First-principles data

Compound & Case & Theory & Remark & C_Q(¹⁷O) [MHz] \\
\hline
amorphous-phase InGaZnO$_{4}$ & O atom (bonded to 3 In; 3.41 Å from the defect) at interstitial H (charge -1; as H on metal; nearest metals In at 1.8 Å, In at 1.9 Å, Ga at 3.1 Å, Ga at 3.2 Å and Zn at 3.4 Å) & HSE06 on r²SCAN geometries & such values missed their lab check; a learned potential made the glass; usually not the lowest form at this charge; includes a lasting rearrangement of the glass & 6.55 \\